Calculated properties

With r²SCAN+rVV10, we obtain for Hf0.75Zr0.25O2:Mg (3.12 cat%) in the monoclinic P21/c phase with compensating V_O on 1.56% of sites (0 GPa, Hf23Zr8MgO63 quasirandom supercell, single configuration) a Z*(Mg), mean of 2.27 e, a Z*(Hf), mean of 5.13 e, a Z*(Zr), mean of 5.16 e and a Z*(O), mean of -2.56 e.